DFT results

* 2×1 reconstruction of the clean Si(001) surface, reaction GeCl2(g) → GeCl2* (addition to dangling bonds; the Ge atom bridges the two sites) at neighbouring atoms of two dimers in one row (bare Ge and bare Ge), 2.36 nm² surface cell: r2SCAN+rVV10 (remark: a state with two lone dangling bonds may have a lower, spin-polarized form) length after reaction of the shorter of the two Ge-Ge bonds formed 2.53 Å, final-state Ge–Ge bond length for the longer of the two newly formed bonds 2.56 Å